According to HSE06 (partly with r2SCAN force constants) + T-matrix and Boltzmann transport, interstitial W in 4H-SiC in P63mc (4H polytype, neutral charge state, defect concentration 1 × 10²⁰ cm⁻³) (remark: the same calculation in r2SCAN missed its lab check; from a small supercell, whose images affect the defect strongly) has an average inverse relaxation time for phonon-defect scattering at 2 THz (force-constant change ΔK only) of 0.17 ns⁻¹, an average inverse relaxation time for phonon-defect scattering at 3 THz (force-constant change ΔK only) of 0.98 ns⁻¹, an average inverse relaxation time for phonon-defect scattering at 4 THz (force-constant change ΔK only) of 4.0 ns⁻¹, an average inverse relaxation time for phonon-defect scattering at 6 THz (force-constant change ΔK only) of 93 ns⁻¹, an average inverse relaxation time for phonon-defect scattering at 8 THz (force-constant change ΔK only) of 170 ns⁻¹ and an average inverse relaxation time for phonon-defect scattering at 12 THz (force-constant change ΔK only) of 210 ns⁻¹.